Computed values

Compound & Space group & Method & Volume-specific absorption cross-section σ_abs/V of a small sphere in H₂O (400–700 nm) [μm²/μm³] & Volume-specific absorption cross-section σ_abs/V of a small sphere in H₂O (700–1350 nm) [μm²/μm³] \\
\hline
Ca₂Pd₃ZnSn₄ & P-4m2 & r²SCAN & 28 & 5.5 \\
BiPt₂Se₃ & P-3m1 & r2SCAN+rVV10 & 19 & 6.7 \\
Ti₃Pd & Pm-3n & r²SCAN & 19 & 3.3 \\
Sc₄Cu₃In & R-3m & r²SCAN & 20 & 11 \\
Cu2Au6Ge & C2/m & r²SCAN & 22 & 2.4 \\
Sc₄In₂O & I4/mmm & r²SCAN & 20 & 5.2 \\
CaSn₃S₄ & Cmmm & r²SCAN & 8.6 & 2.3 \\
Y3Ir2PtSn3 & P-62m & r²SCAN & 12 & 5.0 \\